Compound; Symmetry; System; Method; Remark; Result
YPtAl; Pnma; DFT-r2SCAN optimised structure, b0 < a0 < c0; LAK + Boltzmann transport with a constant mean free path; "the same calculation in r2SCAN missed its lab check; the mean Hall coefficient's sign depends on the scattering that is assumed"; "ordinary Hall effect (OHE) coefficient in a weak a-axis magnetic field at 295 K (negative for electrons) -1.35 ×10⁻¹⁰ m³/C; ordinary RH at 295 K (H ∥ b, low-field limit, negative if electron-like) -4.54 ×10⁻¹⁰ m³/C; weak-field ordinary Hall constant at 295 K for a c-axis field (positive if hole-like) 2.71 ×10⁻¹⁰ m³/C; directional mean of the ordinary Hall coefficient for ωcτ ≪ 1 at 295 K (RH < 0 for electrons) -1.06 ×10⁻¹⁰ m³/C"
Rh6Sn4B; P63/mmc; cell and coordinates from the r²SCAN meta-GGA; r²SCAN+SOC + Boltzmann transport with a constant mean free path; "the same calculation in r2SCAN missed its lab check; a component's sign depends on the scattering that is assumed; so anisotropic that a polycrystal's value can lie far from the mean"; "ordinary Hall effect (OHE) coefficient in a weak a-axis magnetic field at 295 K (negative for electrons) 9.03 ×10⁻¹⁰ m³/C; weak-field ordinary Hall constant at 295 K for a c-axis field (positive if hole-like) 2.26 ×10⁻¹⁰ m³/C; directional mean of the ordinary Hall coefficient for ωcτ ≪ 1 at 295 K (RH < 0 for electrons) 6.77 ×10⁻¹⁰ m³/C"
MoP4; C2/c; relaxed using the r2SCAN functional, a the shortest axis and b the longest; PBEsol + Boltzmann transport with a constant mean free path; "the same calculation in r2SCAN missed its lab check; a component's sign depends on the scattering that is assumed"; directional mean of the ordinary Hall coefficient for ωcτ ≪ 1 at 295 K (RH < 0 for electrons) -24.4 ×10⁻¹⁰ m³/C
Ru2Al3; I4/mmm; cell and coordinates from the r²SCAN meta-GGA; HSE06 + Boltzmann transport with a constant relaxation time; "the same calculation in r2SCAN missed its lab check on Hall coefficients for a constant mean free path; so anisotropic that a polycrystal's value can lie far from the mean"; "ordinary Hall effect (OHE) coefficient in a weak a-axis magnetic field at 295 K (negative for electrons) 3.85 ×10⁻¹⁰ m³/C; weak-field ordinary Hall constant at 295 K for a c-axis field (positive if hole-like) 3.21 ×10⁻¹⁰ m³/C; directional mean of the ordinary Hall coefficient for ωcτ ≪ 1 at 295 K (RH < 0 for electrons) 3.63 ×10⁻¹⁰ m³/C"
NiBi2; C2/m; r2SCAN structure, axes b < c < a; LAK + Boltzmann transport with a constant mean free path; "the same calculation in r2SCAN missed its lab check; the mean Hall coefficient's sign depends on the scattering that is assumed"; directional mean of the ordinary Hall coefficient for ωcτ ≪ 1 at 295 K (RH < 0 for electrons) -1.36 ×10⁻¹⁰ m³/C
Hf5Rh2In4; Pbam; r2SCAN structure, axes c < a < b; LAK + Boltzmann transport with a constant relaxation time; "the same calculation in r2SCAN missed its lab check on Hall coefficients for a constant mean free path; the mean Hall coefficient's sign depends on the scattering that is assumed; may not be converged; so anisotropic that a polycrystal's value can lie far from the mean"; "ordinary Hall effect (OHE) coefficient in a weak a-axis magnetic field at 295 K (negative for electrons) -0.393 ×10⁻¹⁰ m³/C; ordinary RH at 295 K (H ∥ b, low-field limit, negative if electron-like) -1.02 ×10⁻¹⁰ m³/C; weak-field ordinary Hall constant at 295 K for a c-axis field (positive if hole-like) 5.38 ×10⁻¹⁰ m³/C; directional mean of the ordinary Hall coefficient for ωcτ ≪ 1 at 295 K (RH < 0 for electrons) 1.32 ×10⁻¹⁰ m³/C"
Hf5ZnSb3; P63/mcm; cell and coordinates from the r²SCAN meta-GGA; HSE06 + Boltzmann transport with a constant relaxation time; the same calculation in r2SCAN missed its lab check on Hall coefficients for a constant mean free path; "ordinary Hall effect (OHE) coefficient in a weak a-axis magnetic field at 295 K (negative for electrons) 7.26 ×10⁻¹⁰ m³/C; weak-field ordinary Hall constant at 295 K for a c-axis field (positive if hole-like) -17.3 ×10⁻¹⁰ m³/C; directional mean of the ordinary Hall coefficient for ωcτ ≪ 1 at 295 K (RH < 0 for electrons) -0.944 ×10⁻¹⁰ m³/C"
Au4Al; P213; cell and coordinates from the r²SCAN meta-GGA; r²SCAN+SOC + Boltzmann transport with a constant mean free path; "the same calculation in r2SCAN missed its lab check; the mean Hall coefficient's sign depends on the scattering that is assumed"; ordinary Hall coefficient for ωcτ ≪ 1 at 295 K (RH < 0 for electrons) 0.779 ×10⁻¹⁰ m³/C
YCu4In; F-43m; cell and coordinates from the r²SCAN meta-GGA; r²SCAN + Boltzmann transport with a constant mean free path; "this method missed its lab check; its Fermi surface is small, so slight doping could change this greatly; the bands' parts of the mean Hall coefficient nearly cancel, so unequal scattering could change even its sign"; ordinary Hall coefficient for ωcτ ≪ 1 at 295 K (RH < 0 for electrons) -0.515 ×10⁻¹⁰ m³/C
NiRhAs; P4/nmm; cell and coordinates from the r²SCAN meta-GGA; HSE06 + Boltzmann transport with a constant relaxation time; the same calculation in r2SCAN missed its lab check on Hall coefficients for a constant mean free path; "ordinary Hall effect (OHE) coefficient in a weak a-axis magnetic field at 295 K (negative for electrons) -2.03 ×10⁻¹⁰ m³/C; weak-field ordinary Hall constant at 295 K for a c-axis field (positive if hole-like) 3.54 ×10⁻¹⁰ m³/C; directional mean of the ordinary Hall coefficient for ωcτ ≪ 1 at 295 K (RH < 0 for electrons) -0.174 ×10⁻¹⁰ m³/C"
permingeatite (Cu3SbSe4); -; cell and coordinates from the r²SCAN meta-GGA; r²SCAN + Boltzmann transport with a constant mean free path; this method missed its lab check; "ordinary Hall effect (OHE) coefficient in a weak a-axis magnetic field at 295 K (negative for electrons) 19.6 ×10⁻¹⁰ m³/C; weak-field ordinary Hall constant at 295 K for a c-axis field (positive if hole-like) -1.04 ×10⁻¹⁰ m³/C; directional mean of the ordinary Hall coefficient for ωcτ ≪ 1 at 295 K (RH < 0 for electrons) 12.7 ×10⁻¹⁰ m³/C"
epsilon-HfH2; -; cell and coordinates from the r²SCAN meta-GGA; PBEsol + Boltzmann transport with a constant mean free path; the same calculation in r2SCAN missed its lab check; "ordinary Hall effect (OHE) coefficient in a weak a-axis magnetic field at 295 K (negative for electrons) -1.77 ×10⁻¹⁰ m³/C; weak-field ordinary Hall constant at 295 K for a c-axis field (positive if hole-like) -8.06 ×10⁻¹⁰ m³/C; directional mean of the ordinary Hall coefficient for ωcτ ≪ 1 at 295 K (RH < 0 for electrons) -3.87 ×10⁻¹⁰ m³/C"